According to r²SCAN+rVV10 with HSE06 band edges, magnesium chloride (0001)/antimony triiodide (0001) has a band offset VBM(MgCl2) − VBM(SbI3) of -2.75 eV and a band offset CBM(MgCl2) − CBM(SbI3) of 2.06 eV.
According to r²SCAN+rVV10, Ir(001) on BaO-ended BaZrO3(001) (cubic perovskite structure) has an interfacial spacing d of 2.34 Å.
At the r²SCAN+rVV10 with HSE06 band edges level, the bismuth (01-12)/ML indium monoselenide junction (remark: this method failed a lab check: a barrier's change between two contacts, against spectra) shows an electron Schottky barrier of 0.162 eV and a hole Schottky barrier of 2.25 eV.
At the r²SCAN with HSE06 band edges level, a film of trivanadium silicide on In2AsP (110) (remark: this method failed a lab check: a barrier's change between two contacts on one III–V crystal; this method failed a lab check: a barrier's change between two nitrides or other such compounds on Si or Ge) shows an electron Schottky barrier of -0.00985 eV and a hole Schottky barrier of 0.761 eV.
According to r²SCAN+rVV10 with HSE06 band edges, CuBSe2 (101)/AlGaN2 (100) [wurtzite (11-20)] has a band offset VBM(CuBSe2) − VBM(AlGaN2) of 2.03 eV and a band offset CBM(CuBSe2) − CBM(AlGaN2) of -0.0147 eV.
At the r²SCAN+rVV10 with HSE06 band edges level, molybdenum diselenide (0001)/bismuth dioxide (100) shows a band offset VBM(MoSe2) − VBM(BiO2) of 0.908 eV and a band offset CBM(MoSe2) − CBM(BiO2) of 0.000620 eV.
At the r²SCAN+rVV10 with HSE06 band edges level, ceria (110)/BST50 (100) [perovskite (110)] shows a band offset VBM(CeO2) − VBM(BaSrTi2O6) of 0.114 eV and a band offset CBM(CeO2) − CBM(BaSrTi2O6) of 0.286 eV.
At the r²SCAN+rVV10 level, zirconium disulfide/magnesium thioaluminate bilayer shows a binding energy between the layers of 12.9 meV/Å², a vdW gap width of 3.37 Å and an interface dipole of 0.112 eV.
At the r²SCAN+rVV10 level, a rhodium (001)/yttrium phosphate (100) stack (remark: this method failed a lab check: a work of adhesion's change between two substrates) shows an interfacial work of separation of 1.00 J/m², a work of adhesion (capped at twice the metal surface energy) of 0.999 J/m² and a contact angle θ of 132 deg.
According to r²SCAN+rVV10, the cesium (100)/platinum manganese (001) interface has an interfacial work of separation of 1.44 J/m², a minimum atom–atom distance between film and substrate of 3.13 Å and a contact potential difference (CPD) of -3.16 eV.
At the DFT (r2SCAN) level, Y2ScAlO6 (P4_2, no. 77) shows a density of 5.10 g/cm3, a decomposition energy ΔEd (compound minus competing phases) of 88 meV per atom and a crystal binding energy relative to isolated atoms of 6.97 eV atom⁻¹.
At the r²SCAN+rVV10 level, the LaPb3 (110)/boron arsenide (110) interface, lattice match 3 shows a minimum atom–atom distance between film and substrate of 2.72 Å and an interface dipole of -1.76 eV.
At the G₀W₀@r²SCAN level, HgGa2O4 (Fd-3m) (start: r²SCAN) shows a minimum over k of Ec(k) − Ev(k) in r2SCAN-based G0W0 of 2.55 eV and a minimum direct gap minus fundamental gap from G0W0 on top of r2SCAN of 0.03 eV.
According to r²SCAN+rVV10, F-43m GaAs(110) on Pa-3 MgTe2(110) has an interfacial work of separation of 0.688 J/m², a minimum atom–atom distance between film and substrate of 2.58 Å and an interface dipole of 0.530 eV.
According to r²SCAN+rVV10, the strontium (10-11)/zirconium nitride (100) interface has an interfacial work of separation of 0.862 J/m², a minimum atom–atom distance between film and substrate of 2.69 Å and a contact potential difference (CPD) of 0.394 eV.
At the DFT (r2SCAN) level, Ti5Ga2N (I4/mmm) shows a shear modulus G of 66 GPa and an elastic modulus of 172 GPa.